Compound  Symmetry  System  Theory  Remark  Result
Al7P2As3Bi2  #160  +1.6% (0001) biaxial strain, out-of-plane dimension fixed  r²SCAN  -  average nearest-neighbour interatomic distance 2.487 Å; smallest first-neighbour distance of phosphorus 2.379 Å; longest P bond length in the first coordination shell 2.499 Å
PtAgCuAl  #47  shear strain of +1.5% between the [010] and [100] directions  r²SCAN  -  average nearest-neighbour interatomic distance 2.620 Å; smallest first-neighbour distance of aluminum 2.620 Å; longest Al bond length in the first coordination shell 2.836 Å
Y2CoPdC  #123  +2% (001) biaxial strain, out-of-plane dimension fixed  r²SCAN  -  average nearest-neighbour interatomic distance 2.347 Å; smallest first-neighbour distance of cobalt 1.786 Å; longest Co bond length in the first coordination shell 1.786 Å
AuGaS2  #122  -  HSE  doubtful: two programs disagree under PBEsol  average nearest-neighbour interatomic distance 2.350 Å; unit cell dimension c 10.64 Å